tetragonal Ag4ScCa2Ge3 (P-4m2, tetragonal)
functional: SCAN
theoretical band-gap energy: 0.0 eV

trigonal In2B4PSb5 (P3m1, trigonal)
functional: PET-MAD-S 1.6 (machine-learned potential)
V/N: 22 A^3/atom